4H-SiC, Ga-on-C substitution, 4H polytype, hexagonal (h) C site, charge +2, 3 unpaired electrons, no free-carrier scattering, 1e20 defects/cm³, averaged over directions | PBEsol (partly with r2SCAN force constants) + T-matrix and Boltzmann transport (remark: the same calculation in r2SCAN missed its lab check on dopants that give free carriers; the defect's scattering is probably a little low; leaves out scattering by the defect's spin or reorientation; from a small supercell, whose images affect the defect strongly) | lattice thermal conductivity at 300 K (with only the defect's force-constant change): 213 W/(m K)
GaAs, Ge-on-As substitution, charge -1, no free-carrier scattering, 1e20 defects/cm³ | HSE06 (partly with r2SCAN force constants) + T-matrix and Boltzmann transport (remark: the same calculation in r2SCAN missed its lab check on dopants that give free carriers; the defect's scattering is probably a little low; the change in the bonds probably reaches beyond the atoms calculated) | lattice thermal conductivity at 300 K (free paths limited by boundaries to 20 nm): 7.05 W/(m K) | lattice thermal conductivity at 300 K (free paths limited by boundaries to 100 nm): 16.1 W/(m K) | lattice thermal conductivity at 300 K (free paths limited by boundaries to 1000 nm): 30.8 W/(m K)
cubic diamond (C), F at a substitutional site, charge +1, no free-carrier scattering, 1e20 defects/cm³ | r2SCAN + T-matrix and Boltzmann transport (remark: this method missed its lab check on dopants that give free carriers) | lattice thermal conductivity at 300 K (free paths limited by boundaries to 20 nm): 63.1 W/(m K) | lattice thermal conductivity at 300 K (free paths limited by boundaries to 100 nm): 170 W/(m K) | lattice thermal conductivity at 300 K (free paths limited by boundaries to 1000 nm): 331 W/(m K)
corundum (Al<sub>2</sub>O<sub>3</sub>), C in an interstitial position, charge +4, no free-carrier scattering, averaged over directions | HSE06 (partly with r2SCAN force constants) + T-matrix and Boltzmann transport (remark: the same calculation in r2SCAN missed its lab check on dopants that give free carriers; the defect's scattering is probably a little low) | lattice thermal conductivity at 300 K (1e17 defects/cm³): 37.3 W/(m K) | lattice thermal conductivity at 300 K (1e18 defects/cm³): 37.2 W/(m K) | lattice thermal conductivity at 300 K (1e19 defects/cm³): 35.7 W/(m K) | lattice thermal conductivity at 300 K (1e20 defects/cm³): 27.7 W/(m K) | lattice thermal conductivity at 300 K (1e21 defects/cm³): 14.9 W/(m K)
monoclinic Ga<sub>2</sub>O<sub>3</sub>, Fe-on-Ga substitution, octahedral Ga site, charge +2, 3 unpaired electrons, no free-carrier scattering, 1e20 defects/cm³, averaged over directions | r2SCAN + T-matrix and Boltzmann transport (remark: this method missed its lab check on dopants that give free carriers; leaves out scattering by the defect's spin or reorientation; the change in the bonds probably reaches beyond the atoms calculated) | lattice thermal conductivity at 300 K (with only the defect's mass change): 18.7 W/(m K)
bixbyite In<sub>2</sub>O<sub>3</sub>, K-on-In substitution, S6-symmetric In site, charge -2, no free-carrier scattering, 1e20 defects/cm³ | PBEsol (partly with r2SCAN force constants) + T-matrix and Boltzmann transport (remark: the same calculation in r2SCAN missed its lab check on dopants that give free carriers; the defect's scattering is probably a little low; rough, as an atom is too loosely held to be harmonic) | lattice thermal conductivity at 300 K (with only the defect's force-constant change): 10.5 W/(m K)
ZnInGaO<sub>4</sub> (R3m, rhombohedral), Si-on-In substitution, ordered model, charge +1, no free-carrier scattering, 1e20 defects/cm³, averaged over directions | PBEsol (partly with r2SCAN force constants) + T-matrix and Boltzmann transport (remark: the same calculation in r2SCAN missed its lab check on dopants that give free carriers; the defect's scattering is probably a little low; the real, disordered material conducts heat much less well) | lattice thermal conductivity at 300 K (with only the defect's force-constant change): 21.5 W/(m K)
Si, Zn at a substitutional site, neutral, 2 unpaired electrons | r2SCAN + T-matrix and Boltzmann transport (remark: this method missed its lab check; leaves out scattering by the defect's spin or reorientation; rough, as it's largely extrapolated to long waves; rough, as its electronic state depends on the k-points; sensitive to a small gap between the defect's levels) | lattice thermal conductivity at 300 K (1e21 defects/cm³): 26.1 W/(m K)
MgO, Hf-on-Mg substitution, charge +2, no free-carrier scattering, 1e20 defects/cm³ | PBEsol (partly with r2SCAN force constants) + T-matrix and Boltzmann transport (remark: the same calculation in r2SCAN missed its lab check on dopants that give free carriers; the defect's scattering is probably a little low) | lattice thermal conductivity at 300 K (with only the defect's force-constant change): 45.9 W/(m K)
AlN, H-on-N substitution, charge -2, H relaxed off the site, like an interstitial beside a vacancy, no free-carrier scattering, averaged over directions | r2SCAN + T-matrix and Boltzmann transport (remark: this method missed its lab check on dopants that give free carriers; the defect's scattering is probably a little low; its structure depends on the supercell's size) | lattice thermal conductivity at 300 K (1e17 defects/cm³): 344 W/(m K) | lattice thermal conductivity at 300 K (1e18 defects/cm³): 337 W/(m K) | lattice thermal conductivity at 300 K (1e19 defects/cm³): 286 W/(m K) | lattice thermal conductivity at 300 K (1e20 defects/cm³): 149 W/(m K) | lattice thermal conductivity at 300 K (1e21 defects/cm³): 52.1 W/(m K)
diamond-cubic Ge (Fd-3m), interstitial Ni, neutral, 1e20 defects/cm³ | r2SCAN + T-matrix and Boltzmann transport (remark: this method missed its lab check; rough, as an atom is too loosely held to be harmonic) | lattice thermal conductivity at 300 K (free paths limited by boundaries to 20 nm): 6.80 W/(m K) | lattice thermal conductivity at 300 K (free paths limited by boundaries to 100 nm): 13.1 W/(m K) | lattice thermal conductivity at 300 K (free paths limited by boundaries to 1000 nm): 22.7 W/(m K)
zinc-blende BP (F-43m, cubic), Ge-on-P substitution, charge -1, no free-carrier scattering, 1e20 defects/cm³ | PBEsol (partly with r2SCAN force constants) + T-matrix and Boltzmann transport (remark: the same calculation in r2SCAN missed its lab check on dopants that give free carriers) | lattice thermal conductivity at 300 K (free paths limited by boundaries to 20 nm): 27.0 W/(m K) | lattice thermal conductivity at 300 K (free paths limited by boundaries to 100 nm): 60.6 W/(m K) | lattice thermal conductivity at 300 K (free paths limited by boundaries to 1000 nm): 108 W/(m K)
zinc-blende GaSb (F-43m), F on Sb's site, neutral, F relaxed off the site, like an interstitial beside a vacancy, 1e20 defects/cm³ | r2SCAN + T-matrix and Boltzmann transport (remark: this method missed its lab check) | lattice thermal conductivity at 300 K (with only the defect's mass change): 27.1 W/(m K) | lattice thermal conductivity at 300 K (with only the defect's force-constant change): 11.2 W/(m K)
InAs, Sn-on-As substitution, charge -1, no free-carrier scattering | PBEsol (partly with r2SCAN force constants) + T-matrix and Boltzmann transport (remark: the same calculation in r2SCAN missed its lab check on dopants that give free carriers; the defect's scattering is probably a little low; the host's gap nearly or wholly closes in this functional) | lattice thermal conductivity at 300 K (1e17 defects/cm³): 20.8 W/(m K) | lattice thermal conductivity at 300 K (1e18 defects/cm³): 20.6 W/(m K) | lattice thermal conductivity at 300 K (1e19 defects/cm³): 19.3 W/(m K) | lattice thermal conductivity at 300 K (1e20 defects/cm³): 14.5 W/(m K) | lattice thermal conductivity at 300 K (1e21 defects/cm³): 8.06 W/(m K)
BN (F-43m, cubic), Sb-on-B substitution, charge +2, no free-carrier scattering, 1e20 defects/cm³ | r2SCAN + T-matrix and Boltzmann transport (remark: this method missed its lab check on dopants that give free carriers; the defect's scattering is probably a little low) | lattice thermal conductivity at 300 K (free paths limited by boundaries to 20 nm): 55.6 W/(m K) | lattice thermal conductivity at 300 K (free paths limited by boundaries to 100 nm): 133 W/(m K) | lattice thermal conductivity at 300 K (free paths limited by boundaries to 1000 nm): 215 W/(m K)
AlSb, Sn-on-Al substitution, charge +1, no free-carrier scattering | PBEsol (partly with r2SCAN force constants) + T-matrix and Boltzmann transport (remark: the same calculation in r2SCAN missed its lab check on dopants that give free carriers; the defect's scattering is probably a little low) | lattice thermal conductivity at 300 K (1e17 defects/cm³): 40.7 W/(m K) | lattice thermal conductivity at 300 K (1e18 defects/cm³): 40.3 W/(m K) | lattice thermal conductivity at 300 K (1e19 defects/cm³): 36.7 W/(m K) | lattice thermal conductivity at 300 K (1e20 defects/cm³): 24.0 W/(m K) | lattice thermal conductivity at 300 K (1e21 defects/cm³): 10.2 W/(m K)